{"formula": "melt-quenched amorphous InGaZnO4 (quench rate 3 K/ps)", "case": "O atom (bonded to 2 Ga and 2 Zn; 3.62 Å from the defect) at interstitial H (charge +1; as a hydroxyl; nearest metals Zn at 2.4 Å, In at 2.7 Å, Zn at 2.9 Å, Ga at 3.0 Å and Zn at 3.0 Å)", "xc": "LAK on r²SCAN geometries", "remark": "such values missed their lab check; a learned potential made the glass; includes a lasting rearrangement of the glass", "¹⁷O NMR quadrupolar coupling parameter C_Q [MHz]": 4.56}
{"formula": "amorphous In2O3 (a-In2O3)", "case": "O atom (bonded to 4 In at 2.11 to 2.37 Å) (the higher in coupling of 2 such), non-defective cell, melt-quench realization 1", "xc": "r²SCAN with semicore states", "remark": "such values missed their lab check; a learned potential made the glass", "¹⁷O NMR quadrupolar coupling parameter C_Q [MHz]": 1.57}
{"formula": "non-crystalline In–Ga–Zn oxide with [In]:[Ga]:[Zn] = 1:1:2", "case": "O atom (bonded to 2 In and 1 Ga; to 2 In, 1 Ga and 1 Zn without the defect; 3.43 Å from the defect) at an O vacancy (charge +2; the missing O was bonded to 2 In and 2 Zn; nearest metals Zn at 2.1 Å, In at 2.1 Å, In at 2.5 Å, Zn at 2.7 Å and Zn at 3.3 Å)", "xc": "LAK on r²SCAN geometries", "remark": "such values missed their lab check; a learned potential made the glass", "¹⁷O NMR quadrupolar coupling parameter C_Q [MHz]": 2.43}
{"formula": "non-crystalline In–Ga–Zn oxide with [In]:[Ga]:[Zn] = 1:3:2", "case": "O atom (bonded to 2 Ga and 1 Zn; 2.58 Å from the defect) at an O vacancy (charge 0; the missing O was bonded to 2 Ga and 1 Zn; nearest metals Ga at 1.5 Å, Ga at 1.8 Å, Zn at 2.7 Å, Ga at 3.4 Å and Zn at 3.5 Å)", "xc": "LAK on r²SCAN geometries", "remark": "such values missed their lab check; a learned potential made the glass", "¹⁷O NMR quadrupolar coupling parameter C_Q [MHz]": 4.46}
{"formula": "amorphous InGaO_x (In/Ga = 1/1)", "case": "O atom (bonded to 2 In and 1 Ga at 1.83 to 2.16 Å), non-defective cell, melt-quench realization 2", "xc": "LAK on r²SCAN geometries", "remark": "such values missed their lab check; a learned potential made the glass", "¹⁷O NMR quadrupolar coupling parameter C_Q [MHz]": -2.51}
{"formula": "amorphous InGaO_x (In/Ga = 1/5)", "case": "O atom (bonded to 3 Ga at 1.87 to 2.03 Å), non-defective cell, melt-quench realization 1", "xc": "HSE06 on r²SCAN geometries", "remark": "such values missed their lab check; a learned potential made the glass", "¹⁷O NMR quadrupolar coupling parameter C_Q [MHz]": 6.45}
{"formula": "non-crystalline In–Ga–Zn oxide with [In]:[Ga]:[Zn] = 10:1:1", "case": "O atom (bonded to 3 In at 2.09 to 2.30 Å), non-defective cell, melt-quench realization 4", "xc": "LAK on r²SCAN geometries", "remark": "such values missed their lab check; a learned potential made the glass", "¹⁷O NMR quadrupolar coupling parameter C_Q [MHz]": 4.71}
{"formula": "non-crystalline In–Ga–Zn oxide with [In]:[Ga]:[Zn] = 1:3:6", "case": "O atom (bonded to 2 Ga and 1 Zn; 2.87 Å from the defect) at an O vacancy holding one H (charge +1; as H on metal; the missing O was bonded to 1 In, 2 Ga and 1 Zn; nearest metals Ga at 1.8 Å, Zn at 1.9 Å, In at 2.6 Å, Ga at 2.9 Å and Ga at 3.3 Å)", "xc": "HSE06 on r²SCAN geometries", "remark": "such values missed their lab check; a learned potential made the glass; includes a lasting rearrangement of the glass", "¹⁷O NMR quadrupolar coupling parameter C_Q [MHz]": 5.35}
{"formula": "amorphous Ga2O3 (a-Ga2O3)", "case": "O atom (bonded to 3 Ga; 1.92 Å from the defect) at an O vacancy (charge +2; the missing O was bonded to 4 Ga; nearest metals Ga at 2.1 Å, Ga at 2.2 Å, Ga at 2.3 Å, Ga at 2.4 Å and Ga at 3.3 Å)", "xc": "HSE06 on r²SCAN geometries", "remark": "such values missed their lab check; a learned potential made the glass", "¹⁷O NMR quadrupolar coupling parameter C_Q [MHz]": 4.12}
{"formula": "amorphous In-Ga-Zn oxide (In:Ga:Zn = 1:1:4)", "case": "O atom (bonded to 1 Ga and 3 Zn; 2.81 Å from the defect) at interstitial H (charge -1; as a hydroxyl; nearest metals Ga at 2.4 Å, Zn at 2.5 Å, Zn at 2.6 Å, Ga at 2.8 Å and Ga at 3.0 Å)", "xc": "HSE06 on r²SCAN geometries", "remark": "such values missed their lab check; a learned potential made the glass; it may ionize in a larger cell; metals trap two of the electrons, and in HSE06 such forms are almost never as stable as charge +1", "¹⁷O NMR quadrupolar coupling parameter C_Q [MHz]": 2.44}
{"formula": "non-crystalline In–Ga–Zn oxide with [In]:[Ga]:[Zn] = 2:1:1", "case": "O atom (bonded to 1 In, 1 Ga and 1 Zn at 1.85 to 2.16 Å), non-defective cell, melt-quench realization 2", "xc": "r²SCAN with semicore states", "remark": "such values missed their lab check; a learned potential made the glass", "¹⁷O NMR quadrupolar coupling parameter C_Q [MHz]": 4.99}
{"formula": "amorphous InZnO_x (In/Zn = 1/1)", "case": "O atom (bonded to 3 In and 1 Zn; to 4 In without the defect; 1.55 Å from the defect) at an O vacancy (charge +2; the missing O was bonded to 3 In and 1 Zn; nearest metals Zn at 2.1 Å, In at 2.2 Å, In at 2.5 Å, In at 2.7 Å and Zn at 3.4 Å)", "xc": "r2SCAN meta-GGA", "remark": "such values missed their lab check; a learned potential made the glass", "¹⁷O NMR quadrupolar coupling parameter C_Q [MHz]": -2.22, "electric field gradient asymmetry parameter": 0.74}
{"formula": "amorphous In-Ga-Zn oxide (In:Ga:Zn = 1:2:1)", "case": "O atom (of a hydroxyl; neighbours In at 2.17 Å (which has 6 O), In at 2.21 Å (6 O), In at 2.63 Å (5 O); H at 0.972 Å; 0.97 Å from the defect) at an O vacancy holding two H (charge +2; as one H on metal and a hydroxyl; the missing O was bonded to 2 In, 1 Ga and 1 Zn; nearest metals Zn at 2.0 Å, Ga at 2.1 Å, In at 2.5 Å, In at 2.9 Å and Ga at 3.2 Å)", "xc": "HSE06 on r²SCAN geometries", "remark": "such values missed their lab check; a learned potential made the glass", "¹⁷O NMR quadrupolar coupling parameter C_Q [MHz]": -6.22, "electric field gradient asymmetry parameter": 0.22}
{"formula": "amorphous InZnO_x (In/Zn = 1/3)", "case": "O atom (bonded to 3 In and 1 Zn at 2.06 to 2.25 Å), non-defective cell, melt-quench realization 4", "xc": "LAK on r²SCAN geometries", "remark": "such values missed their lab check; a learned potential made the glass", "¹⁷O NMR quadrupolar coupling parameter C_Q [MHz]": 3.34}